Simulation summary

At the LDA level, tetragonal MoCs2OCl5(100) [I4mm] (14.3 Å film) shows a theoretical electronic band gap of 0.31 eV. At the HSE level, a substitutional K impurity at the Sr site (K(Sr)) (12-fold site) in monoclinic Pt4Sr3Ge2 [C2/m] (1 in 9) shows an electronic density of states near the Fermi level (within about 0.4 eV) of 0.348 states/eV per atom. At the r²SCAN level, tetragonal AlGa3La [I4mm] shows a V/N of 20.7 Å^3/atom. According to r²SCAN, rhombohedral GaPd2La(11-20) [R-3m] (6.6 Å film) has an E_surf of 1.17 J m⁻². At the GGA-PBEsol level, PuTe2 [P4/nmm] shows an electronic density of states near the Fermi level (within about 0.4 eV) of 2.213 states/eV per atom, a spin polarisation of the electronic states near the Fermi level of 92.44 % and a maximum spin magnetic moment on a single atom of 5.022 μ_B. According to BLYP, triclinic Zn2La13 [P-1] has an electronic density of states near the Fermi level (within about 0.4 eV) of 1.472 states/eV per atom. According to GGA-PBEsol, a substitutional Au impurity at the Mg site (Au(Mg)) in monoclinic WMgO4 (1 in 4) has a substitution energy of 7.64 eV. According to LDA, neutral antisite Cu on the Ge sublattice (Cu(Ge)) in monoclinic Cu2GeSTe2 [Cm] (30-atom cell, from the pure elements) (remark: doubtful: it includes the strain energy of another functional's geometry) has a formation energy of 0.39 eV.